Calculated properties

With r2SCAN+rVV10, we obtain for a surface O atom (bonded to Si; accepting an H bond from N, accepting 2 H bonds from O; 0.3 Å below the adsorbate-free surface's top heavy atom) beside reacted N,N'-dimethyl-2,4-pentanediimine (enamine) (turned into C7H15N2 (with H from the slab, with no bond to the surface)) on (101) face of alpha-cristobalite SiO$_2$ carrying 4.9 hydroxyls per square nanometre as single silanols (surface concentration Γ = 0.61 nm⁻²) (remark: other products may be lower) an internuclear distance of the oxygen-silicon bond of 1.58 Å, a shortest H···acceptor distance among hydrogen bonds accepted from O of 2.06 Å and a hydrogen-bond distance to the H of the donor N–H group of 1.66 Å.